Sn diffusion along the Σ3(111)[1-10] symmetric tilt GB in fcc Rh
functional: DFT-PBEsol
remark: the same calculation in r2SCAN missed its lab check
activation energy Q for diffusion parallel to [1-10], incl. any defect formation: 3.38 eV
activation energy Q for diffusion parallel to [11-2], incl. any defect formation: 3.38 eV
activation energy in the easiest direction minus the bulk value: -0.37 eV
difference between grain-boundary and bulk activation energies plus segregation energy (lowest-barrier direction): -0.40 eV

Y–Ge co-doped polar o-phase HfO2 (Pca2_1) with Y on 12.5% and Ge on 6.25% of cation sites, compensated by vacancies on 3.12% of O sites, σ = 0, single SQS configuration, Hf26Y4Ge2O62
functional: DFT-HSE06
mean strain-clamped static permittivity, electronic plus ionic: 22.4
clamped static relative permittivity along a (long axis): 18.8
clamped static relative permittivity along b: 22.7
static dielectric tensor component ε_33 at fixed strain, with 3 along the polar axis c: 25.6

ruthenium monosilicide [Pm-3m, no. 221], [100] compression with full transverse and shear relaxation
functional: DFT-r2SCAN
remark: past the first instability in r2SCAN
E_strain at 12% compressive strain: 363.0 meV per atom
E_strain at 14% compressive strain: 515.8 meV per atom
E_strain at 16% compressive strain: 690.0 meV per atom
E_strain at 17% compressive strain: 779.9 meV per atom
E_strain at 18% compressive strain: 869.0 meV per atom

amorphous phase of In-Ga-Zn-O with 4:2:3 cation stoichiometry, In atom (neighbours O at 2.10, 2.13, 2.15, 2.15 and 2.20 Å; nearest metal Zn at 3.24 Å; 2.14 Å from the defect) at an O vacancy (charge +2; the missing O was bonded to 2 In, 1 Ga and 1 Zn; nearest metals In at 2.1 Å, Zn at 2.3 Å, Ga at 2.5 Å, In at 2.7 Å and In at 3.4 Å)
functional: LAK on r2SCAN geometries
remark: such values missed their lab check, which had only other elements; a learned potential made the glass
¹¹⁵In nuclear quadrupole coupling constant (C_Q): 236 MHz
η (EFG): 0.19

InGaZnO4 (amorphous, quench rate = 3 K/ps), Zn atom (neighbours O at 1.96, 2.00, 2.06 and 2.22 Å; H at 1.74 Å; nearest metal In at 2.86 Å; 1.74 Å from the defect) at an O vacancy with one H 2.4 Å away (charge -1; as H on metal; the missing O was bonded to 2 Ga and 1 Zn; the metals nearest to the vacant site are Zn at 1.4 Å, Ga at 1.4 Å, Ga at 2.0 Å, Zn at 3.4 Å and Zn at 3.7 Å)
functional: HSE06 ΔSCF on r2SCAN geometries
remark: not checked against measurements; a learned potential made the glass; it may ionize in a larger cell; metals trap two of the electrons, and in HSE06 such forms are almost never as stable as charge +1; without the cell's charged background, about 0.2 eV higher per unit of positive charge
Zn 2p core-level binding energy shift relative to the Zn average in the defect-free film: -0.49 eV

bare Pt(111), C atom (in C9H15Pt; bonded to H, 2 C and Pt; one of 2 alike) of the adsorbed product of the step Pt(MeCp)Me3 → C9H15Pt* + H* (Pt(MeCp)Me3 dissociates at a C-H bond of the ring's methyl), coverage 0.94 per nm²
functional: RPBE ΔSCF on r2SCAN+rVV10 geometries
remark: its lab check passed, but had no case like this; the program warned about the relaxation's electronic state; the product may have lower forms
BE(C 1s) relative to the Fermi edge with single-line experimental calibration: 284.40 eV

GaN(0001), with NH2 on three in four of the top Ga atoms and NH3 on the rest, after adsorbing 1.9 HF per nm², removal of one surface atom as NH3(g), 1.05 nm² cell
functional: RPBE//r2SCAN+rVV10
remark: not checked against measurements; an upper bound; the polar slab has an unscreened field
ΔE_removal at the most favorable site found, with any ligands drawn from the surface: 0.01 eV

non-crystalline Ga-Zn oxide of metal composition Ga:Zn = 1:1, Ga atom (neighbours O at 1.85, 1.87 and 1.91 Å; H at 1.55 Å; nearest metal Ga at 3.09 Å; 1.55 Å from the defect) at interstitial H (charge -1; as H on metal; nearest metals Ga at 1.6 Å, Ga at 2.5 Å, Zn at 2.7 Å, Ga at 2.8 Å and Zn at 3.0 Å)
functional: DFT-r2SCAN
remark: not checked against measurements; a learned potential made the glass; usually not the lowest form at this charge; includes a lasting rearrangement of the glass; without the cell's charged background, about 0.2 eV higher per unit of positive charge; with the core hole its sign may differ
initial-state ΔBE(Ga 1s) vs. the Ga mean in the defect-free film: -0.09 eV
initial-state ΔBE(Ga 1s) vs. the same atom without the defect: -0.17 eV

borosilicate glass with four B to 15 Si (modelled as Si30B8O72), one NH3 molecule, at one cell's lowest site, centred 2.13 Å from the nearest atom of the undisturbed glass, closest contact N to B 1.64 Å
functional: r2SCAN on r2SCAN+rVV10 geometries
remark: not checked against measurements; the glass is a bond-switching model
incorporation energy E_inc (free-gas reference, negative means bound): -0.82 eV

HfF4(-111) facet, reaction Hf(acac)3* + F* + Sn(acac)2(g) → Hf(acac)4* + SnF(acac)(g) at a top Hf atom (originally bonded to 6 F), 1.78 nm² slab cell
functional: RPBE//r2SCAN+rVV10
remark: not checked against measurements; a state may be metastable; crowded by its periodic images
energy change on ligand uptake: 1.62 eV

wurtzite ZnO doped with 8.33% Cd on the cation sites, (0001) layer biaxially strained by +2%, one Zn44Cd4O48 quasirandom cell, no configurational averaging
functional: DFT-r2SCAN
remark: the same calculation in r2SCAN+rVV10 missed its lab check
high-frequency dielectric constant perpendicular to the c axis: 4.57
electronic contribution-only relative permittivity ε_∞,33, 3 ∥ c: 4.53

non-crystalline In-Zn oxide of metal composition In:Zn = 5:1, Zn atom (bonded to 4 O; 3.82 Å from the defect) at an O vacancy holding one H (charge -1; as H on metal; the missing O was bonded to 3 In; nearest metals In at 1.8 Å, In at 2.1 Å, In at 2.4 Å, In at 3.4 Å and In at 3.6 Å)
functional: HSE06 on r2SCAN geometries
remark: such values missed their lab check; a learned potential made the glass; it may ionize in a larger cell; metals trap two of the electrons, and in HSE06 such forms are almost never as stable as charge +1
C_Q(⁶⁷Zn): -20.2 MHz

amorphous phase of In-Ga-Zn-O with 1:2:1 cation stoichiometry, Zn atom (bonded to 4 O; 3.91 Å from the defect) at an O vacancy holding one H (charge +1; as H on metal; the missing O was bonded to 2 In and 1 Ga; nearest metals Ga at 1.9 Å, In at 2.3 Å, In at 2.3 Å, Zn at 3.0 Å and In at 3.7 Å)
functional: LAK on r2SCAN geometries
remark: such values missed their lab check; a learned potential made the glass
C_Q(⁶⁷Zn): -14.4 MHz

O2 on amorphous Si3N4 bearing F and NH at 4.3 and 4.3 per nm², respectively, intact molecule, surface coverage 0.86 nm^-2
functional: r2SCAN+rVV10
remark: not checked against measurements; one small patch, and a learned potential made the glass; the surface is metastable, as it has a lower form; at best metastable, as a reacted form is lower in r2SCAN+rVV10
adsorption energy, negative when adsorption is favourable: -0.20 eV

gas-phase dissociative ionization e⁻ + Te(NH2)(NHtBu) → Te(NH2)⁺ + NHtBu + 2 e⁻
functional: B2GP-PLYP-D3(BJ)//ωB97X-D3(BJ)
remark: not checked against measurements; a ground state's spin is unsure
thermodynamic threshold (T = 0 K): 10.23 eV

Ge(100)-(2×1), with one H on each dimer atom, etch step H(g) → H (on the site's neighbour Ge), with the surface's Ge-Ge parted (the first reaction of H• near the Ge-Ge back bond of (*Ge)2GeH2; once the site has reacted with 1 H2), 1.28 nm² cell
functional: r2SCAN+rVV10
ZPE(product) − ZPE(separated reactants): 0.18 eV